First-principles data

r2SCAN+rVV10 run on monoclinic Ge5Se4S (C2/m, monoclinic) finished: mass per unit volume = 5.07 g/cc, energy relative to the most stable decomposition products = 9 meV per atom, atomization energy per atom = 3.66 eV atom⁻¹
HSE06 hybrid DFT run on monoclinic MgB3C2N (C2/c, monoclinic) finished: calculated band gap = 1.6 eV
r2SCAN meta-GGA run on orthorhombic intermetallic Ru5PdGa6 (Immm, orthorhombic), (001) slab finished: specific surface energy = 1.8 J m⁻²
r2SCAN meta-GGA run on monoclinic lithium yttrium indium fluoride Li3Y2InF12 (C2/c, monoclinic) finished: bulk modulus B = 91 GPa
DFT (PBEsol) run on LiFe2Mo3N6 (Cmcm), (001) surface finished: specific surface energy = 1.7 J m⁻²
r2SCAN+rVV10 run on tetragonal ruthenium tantalum oxide RuTaO5 (P4/nmm, tetragonal) finished: mass per unit volume = 5.97 g/cc, energy relative to the most stable decomposition products = 326 meV per atom, atomization energy per atom = 5.96 eV atom⁻¹, total density of states (TDOS) at E_F = 0.34 per eV per atom
r2SCAN+U run on tetragonal potassium copper manganese fluoride KCuMnF6 (P4_2/mmc, tetragonal) finished: energy of the lowest non-altermagnetic order relative to the lowest altermagnetic order = -15.5 meV per magnetic atom
r2SCAN meta-GGA run on monoclinic zirconium titanium nitride Zr3TiN5 (C2/m, monoclinic) finished: heat of formation = -1.8 eV atom⁻¹
r2SCAN meta-GGA run on rhombohedral intermetallic Ti6Fe7Zn5 (R-3m, rhombohedral) finished: mass per unit volume = 6.68 g/cc, energy relative to the most stable decomposition products = 21 meV per atom, atomization energy per atom = 4.01 eV atom⁻¹, total density of states (TDOS) at E_F = 0.45 per eV per atom
r2SCAN meta-GGA run on monoclinic niobium germanide NbGe6 (P2_1/c, monoclinic) finished: cell volume per atom = 21 A^3/atom
r2SCAN+U run on monoclinic strontium lanthanum manganese oxide SrLa2MnO6 (P2_1/c, monoclinic) finished: mass per unit volume = 6.24 g/cc, energy relative to the most stable decomposition products = 43 meV per atom
r2SCAN meta-GGA run on trigonal intermetallic Nb4Cr3Cu3 (P-3m1, trigonal) finished: total magnetic moment per atom = 0.0 Bohr magnetons per atom